Computed values

compound	theory	remark	smallest bond length between Hf of the adsorbate and N of the surface [Å]	shortest adsorbate-surface Hf-Hf bond length [Å]	smallest bond length between F of the adsorbate and Hf of the surface [Å]	smallest bond length between N of the adsorbate and Hf of the surface [Å]	longest hafnium-fluorine bond length in the adsorbate [Å]	F-H bond length of the adsorbed species [Å]
Hf(HF)(NH)F2 adsorbate on the Hf/N-terminated HfN(100) facet	rev-vdW-DF2	some starts fell apart, so it may be short-lived	2.09	3.08	2.16	2.17	2.39	0.97